First-principles data

Calculations on the Ti interstitial in monoclinic HfZrO4 (space group Pc) (ordered phase of the alloy, lowest-energy point on the hopping path) with r²SCAN (remark: depends on the cell's size; a rival form or path lies close; the supercell may bias an open shell's anisotropy; not checked against measurements) yield a lowest principal value of the elastic dipole (positive if it expands the crystal) (charge +2, Fermi level at the valence band top) of 18.9 eV, a middle principal value of the elastic dipole (positive if it expands the crystal) (charge +2, Fermi level at the valence band top) of 19.7 eV and a highest principal value of the elastic dipole (positive if it expands the crystal) (charge +2, Fermi level at the valence band top) of 30.4 eV.
With r²SCAN, we obtain for Cr at the Co position in fluorite-type CoSi2 (space group Fm-3m) (remark: not checked against measurements) a lowest principal value of the elastic dipole (positive if it expands the crystal) of 3.8 eV, a middle principal value of the elastic dipole (positive if it expands the crystal) of 11.6 eV and a highest principal value of the elastic dipole (positive if it expands the crystal) of 11.6 eV.
With DD-r²SCAN, we obtain for Os at the Al position in AlN (ground-state structure at each charge state q) (remark: not checked against measurements) a lowest principal value of the elastic dipole (positive if it expands the crystal) (charge -1, Fermi level at the valence band top) of -5.1 eV, a middle principal value of the elastic dipole (positive if it expands the crystal) (charge -1, Fermi level at the valence band top) of 17.4 eV and a highest principal value of the elastic dipole (positive if it expands the crystal) (charge -1, Fermi level at the valence band top) of 17.4 eV.
Calculations on interstitial W in HfO2 (space group Pca21) (in the lowest form on its migration path) with r²SCAN (remark: not checked against measurements) yield a lowest principal value of the elastic dipole (positive if it expands the crystal) (charge +2, Fermi level at the valence band top) of 16.0 eV, a middle principal value of the elastic dipole (positive if it expands the crystal) (charge +2, Fermi level at the valence band top) of 24.2 eV and a highest principal value of the elastic dipole (positive if it expands the crystal) (charge +2, Fermi level at the valence band top) of 29.1 eV.
With HSE06, we obtain for P at the N position complexed with the Ga vacancy in GaN (ground-state structure at each charge state q) (remark: not checked against measurements) a lowest principal value of the elastic dipole (positive if it expands the crystal) (charge -3, Fermi level at the valence band top) of 10.6 eV, a middle principal value of the elastic dipole (positive if it expands the crystal) (charge -3, Fermi level at the valence band top) of 13.8 eV and a highest principal value of the elastic dipole (positive if it expands the crystal) (charge -3, Fermi level at the valence band top) of 21.4 eV.
Calculations on O at the C position in 4H-SiC (ground-state structure at each charge state q) with DD-r²SCAN (remark: not checked against measurements) yield a lowest principal value of the elastic dipole (positive if it expands the crystal) (charge 0) of -9.0 eV, a middle principal value of the elastic dipole (positive if it expands the crystal) (charge 0) of 3.0 eV and a highest principal value of the elastic dipole (positive if it expands the crystal) (charge 0) of 17.5 eV.
With r²SCAN, we obtain for Au on a lattice site in diamond (C) (ground-state structure at each charge state q) (remark: the spin is unsure) a lowest principal value of the elastic dipole (positive if it expands the crystal) (charge -1, Fermi level at the valence band top) of 40.5 eV, a middle principal value of the elastic dipole (positive if it expands the crystal) (charge -1, Fermi level at the valence band top) of 40.9 eV and a highest principal value of the elastic dipole (positive if it expands the crystal) (charge -1, Fermi level at the valence band top) of 56.9 eV.
With DD-r²SCAN, we obtain for the Al vacancy in α-Al2O3 (ground-state structure at each charge state q) (remark: not checked against measurements) a lowest principal value of the elastic dipole (positive if it expands the crystal) (charge -3, Fermi level at the valence band top) of -0.9 eV, a middle principal value of the elastic dipole (positive if it expands the crystal) (charge -3, Fermi level at the valence band top) of 17.3 eV and a highest principal value of the elastic dipole (positive if it expands the crystal) (charge -3, Fermi level at the valence band top) of 17.3 eV.